Simulation summary

With r2SCAN+rVV10//rev-vdW-DF2, we obtain for Ir(Me-amd)(CO)2 adsorbed on Ir(111) precovered with 7.4 Si per nm² (1.61 nm² cell, Me-amd: N,N'-dimethylacetamidinate) (remark: the same calculation in rev-vdW-DF2 missed its lab check on clean surfaces; the surface itself rearranges) an adsorption energy, with more negative values meaning stronger binding of -3.67 eV.
With RPBE//rev-vdW-DF2, we obtain for atomic I adsorbed on Ni/Si-terminated NiSi(111) precovered with 0.6 iPr-dad per nm² (1.54 nm² cell, iPr-dad: 1,4-diisopropyl-1,4-diazabutadiene) (remark: the same calculation in rev-vdW-DF2 missed its lab check on clean surfaces) an adsorption energy, with more negative values meaning stronger binding of -2.36 eV.
With r2SCAN+rVV10, we obtain for SnCl₄ on Si(111) terminated by one H atom per surface Si atom (undissociated, 0.87 molecules/nm²) (remark: not checked against measurements) an E_ad (negative values indicate attraction to the surface) of -0.31 eV.
Calculations on MoO₂I₂/MoSi₂(110) (tetragonal phase, Mo/Si-terminated) with optB88-vdW//rev-vdW-DF2 (remark: the same calculation in rev-vdW-DF2 missed its lab check) yield an adsorption energy, with more negative values meaning stronger binding of -4.42 eV and a formation energy referenced to solid Mo and gas-phase HI, H₂O and H₂ of -5.33 eV.
With ωB97M-V//r2SCAN+rVV10, we obtain for Ti(NMe2)4 adsorbed on GaN(0001), with NH2 on three in four of the top Ga atoms and NH3 on the rest (undissociated, 0.95 molecules/nm²) (remark: not checked against measurements; the slab has an unscreened polarization field) an E_ad (negative values indicate attraction to the surface) of -0.78 eV.
With optB88-vdW//rev-vdW-DF2, we obtain for Ru(PhEt)(chd) adsorbed on Ru(0001) precovered with 7.5 CO per nm² (1.59 nm² cell, PhEt: ethylbenzene, chd: 1,3-cyclohexadiene) (remark: the same calculation in rev-vdW-DF2 missed its lab check on clean surfaces) an adsorption energy, with more negative values meaning stronger binding of -1.81 eV and an adsorption energy relative to that on the clean surface (positive = destabilized) of 0.04 eV.
Calculations on RhCp(CO)2 adsorbed on Rh(211) precovered with 11.2 H per nm² (1.78 nm² of surface per periodic cell) with r2SCAN+rVV10//rev-vdW-DF2 (remark: the same calculation in rev-vdW-DF2 missed its lab check on clean surfaces; an adsorbate's ring lies on the surface, and has nearly left its metal; the slab's lower magnetic state isn't used) yield an adsorption energy, with more negative values meaning stronger binding of -4.30 eV.